First-principles data

With r2SCAN+rVV10, we obtain for Cu2HgSiTe2Se2 (C2, No. 5) a magnetic moment per atom of 0.00 μB per atom. Calculations on hexagonal Pt2Si with r²SCAN yield a magnetic moment per atom of 0.00 μB per atom. With r²SCAN, we obtain for Ac2HfO5 (Pnma, No. 62) a magnetic moment per atom of 0.00 μB per atom. With r2SCAN+rVV10, we obtain for SrAg2SiSe4 (I222, No. 23) a magnetic moment per atom of 0.00 μB per atom. Calculations on Ba2MgGe2 (P4/mbm) with r2SCANh (remark: the magnetic order is undecided) yield a magnetic moment per atom of 0.07 μB per atom. With GGA-PBEsol, we obtain for alpha-PbSnF4 a magnetic moment per atom of 0.00 μB per atom. Calculations on Pd2Pt5Bi (I4/mmm, No. 139) with r2SCAN+rVV10 yield a magnetic moment per atom of 0.00 μB per atom. Calculations on MgCdPtO4 (P1) with r²SCAN yield a magnetic moment per atom of 0.00 μB per atom. Calculations on NiBi (Cmcm, No. 63) with r²SCAN yield a magnetic moment per atom of 0.00 μB per atom. Calculations on Zn2SnGeN4 (Pna21, No. 33) with r2SCAN+rVV10 yield a magnetic moment per atom of 0.00 μB per atom. Calculations on HfW2O8 (P213) with HSE06 yield a magnetic moment per atom of 0.00 μB per atom. With r²SCAN, we obtain for MgAg6Al2 (P-3m1, No. 164) a magnetic moment per atom of 0.00 μB per atom. With HSE06, we obtain for ZnBeSi2N4 (Pmn21, No. 31) a magnetic moment per atom of 0.00 μB per atom. Calculations on Ca3IrN (Cmcm, No. 63) with r²SCAN yield a magnetic moment per atom of 0.00 μB per atom. With r²SCAN, we obtain for HfTi4N4 (I4/m, No. 87) a magnetic moment per atom of 0.00 μB per atom. Calculations on Hf3Ta3Sn2C4 (P-3m1, No. 164) with r²SCAN yield a magnetic moment per atom of 0.00 μB per atom.